We ran HSE06 hybrid DFT on Cu$_{2}$SiSe$_{4}$ in #121 (+2.4% (110) biaxial strain) and found that its electronic DOS in a window of about ±0.2 eV centered on the Fermi energy is 0.624 states/eV per atom.

We ran PBEsol+DMFT on Au$_{4}$Mo in #12 (biaxially strained by +2% in the (010) plane, cell otherwise fixed) and found that its calculated bandgap energy is 0.00 eV.

When NaCu2VS4 in P-42m (+2.4% uniaxial strain along [110], other dimensions held) is calculated with TM, the calculated minimum direct band gap is 1.194 eV.

We ran PBEsol+D3 on CdZnSi$_{2}$As$_{4}$ in #82 and found that its cell volume per atom is 22.1 Å³/atom.

We ran vdW-DF3-opt1 on YScO4 in Cm (+1% biaxial strain in the (001) plane, other dimensions held) and found that its calculated minimum direct band gap is 3.534 eV.

When IrVSi in #189 is calculated with OFR2, the electronic DOS in a window of about ±0.2 eV centered on the Fermi energy is 0.738 states/eV per atom, the spin polarisation of the electronic states near the Fermi level is 45.26 % and the max. atomic spin moment m$_{s}$ is 1.382 μ_B.

When FeS$_{6}$F$_{2}$ in #2 (spin-unpolarized) is calculated with rev-vdW-DF2, the energy relative to the ferromagnetically initialized state is 912.1 meV per Fe atom.

When CoZnKH$_{6}$ in #149 (at the lattice parameters of RbZnCoH$_{6}$) is calculated with DFT (PBEsol), the bulk elastic modulus is 32 GPa.

We ran r²SCAN+rVV10 on VTiZrHfS$_{8}$ in #10 and found that its formation enthalpy is -1.56 eV per atom.

When AlZn$_{3}$Pt$_{4}$ in #139 is calculated with optB86b-vdW, the electronic DOS in a window of about ±0.2 eV centered on the Fermi energy is 0.216 states/eV per atom.

When Co$_{2}$RuTa in #123 (uniaxially strained by +2.4% along [100]) is calculated with PET-OMAD-S (machine-learned potential), the strain energy E$_{s}$ is 4.938 meV atom⁻¹ and the axial stress under uniaxial loading (tensile positive) is 5.255 GPa.

When TaFeAs in P-62m is calculated with MS1 (remark: doubtful: it relaxed to a cell whose proportions differ from the given one's by over 8%), the calculated bandgap energy is 0.00 eV.

We ran rev-vdW-DF2 on Re$_{2}$U in #63 (+3% (001) biaxial strain) and found that its electronic DOS in a window of about ±0.4 eV centered on the Fermi energy is 1.728 states/eV per atom.

We ran PET-MAD-S 1.6+D3(BJ) (machine-learned potential) on CaMgP2Te3Se3 in P1 and found that its cell volume per atom is 28.2 Å³/atom.

We ran WC on rock-salt VC (remark: doubtful: it includes the strain energy of another functional's geometry) and found that its energy per atom referenced to the Cmcm structure is -437.0 meV atom⁻¹.

When Ga$_{3}$In$_{2}$P$_{4}$Sb in #160 (uniaxially strained by -4.5% along [11$\bar{2}$0]) is calculated with r2SCAN meta-GGA, the strain averaged over the two transverse directions is 1.141 %.

When WTe$_{3}$ in #63 is calculated with DFT-LDA, the cell volume per atom is 24.3 Å³/atom.

We ran r2SCAN meta-GGA on Ca2IrO4 in I4/mmm and found that its stiffness matrix element C13 is 77.96 GPa, its stiffness matrix element C33 is 310.3 GPa, its stiffness matrix element C44 is 61.14 GPa, its VRH Poisson's ratio is 0.346, its speed of sound (longitudinal, polycrystalline) is 6.188 km s⁻¹ and its shear sound speed (polycrystalline) is 3.002 km s⁻¹.

We ran DFT-LDA on Sr3Ga in P4/mmm and found that its cell volume per atom is 37.2 Å³/atom.

When Pb$_{2}$SiC in #160 (pressure: 0.5 GPa) is calculated with GAM, the calculated bandgap energy is 0.00 eV.

We ran DFT (PBEsol) on BaSiV$_{2}$O$_{8}$ in #164 (remark: doubtful) and found that its directionally averaged hole effective mass (harmonic mean) is 1.840 m_e.

We ran PET-OMat-S (machine-learned potential) on MgRh6Cu in C2/m and found that its formation enthalpy is -0.09 eV per atom.

We ran r²SCAN+D3(BJ) on ReMo$_{2}$S$_{4}$Se$_{2}$ in #8 and found that its cell volume per atom is 18.8 Å³/atom.

When GeSi$_{7}$ in #8 (+0.8% (010) biaxial strain) is calculated with HSE06@PBE, the calculated minimum direct band gap is 1.446 eV.